crystal; symmetry; case; method; remark; result; expt.
trigonal W3VSe3Te5; P3m1, No. 156; -; PBEsol+DMFT; -; computed bandgap energy 0.0 eV; -
PtSn2Nb2S10; P-3m1; -; rev-vdW-DF2; -; V/N 21 A^3/atom; -
HgCd3Se2Te2; R3m; -; MACE-MPA-0 (machine-learned potential); -; min. optical phonon freq. at Γ (imag. as negative) 21.82 cm^-1; -
ilmenite-type magnesium metagermanate; -; under uniaxial strain of -1.5% in the [1-100] direction, other dimensions fixed; optPBE-vdW; doubtful; hole effective mass m_h* harmonically averaged over directions 1.716 mₑ; -
cubic Fe3Pt; Pm-3n, No. 223; ↑↑↓; GGA-PBEsol; -; "mean density of states in a window of roughly ±0.2 eV centred on E_F 1.134 states/eV per atom; spin polarisation of the electronic states near the Fermi level 2.90 %; largest atomic spin magnetic moment 2.621 Bohr magnetons; relative energy ΔE (FM start = 0) 141.9 meV per Fe atom"; Fe3Pt (Cu3Au type, Pm-3m): ordered moment 2.7 μB (for Fe, 4.2 K, atomically ordered)
tetragonal LiAlTiSe4; I-4, No. 82; -; r²SCAN; -; "photon energy at which the absorption coefficient reaches 10 μm⁻¹ 2.263 eV; reflectance at 589 nm 28.18 %; refractive index at 589 nm 3.253; extinction coefficient at 589 nm 0.169; refractive index at 193 nm 2.184; extinction coefficient at 193 nm 1.082"; -
rhombohedral LuOH; R-3m, No. 166; -; RS-DDH; -; computed bandgap energy 4.4 eV; -
tetragonal WPtNi6; P4/mmm, No. 123; -; HSE; -; computed bandgap energy 0.0 eV; -